Computed values

LuZrSbO6 (P312) was studied in SevenNet-l3i5 (machine-learned potential), where its heat of formation equals -2.7 eV atom⁻¹.